Formula	Method	Remark	Activation energy for migration of interstitial B along [1-10] [eV]	Activation energy for migration of interstitial B along [11-3] [eV]
B diffusion along the Σ11 (332)[1-10] symmetric tilt grain boundary in bcc W	DFT (PBEsol)	the same calculation in r2SCAN missed its lab check	2.53	1.05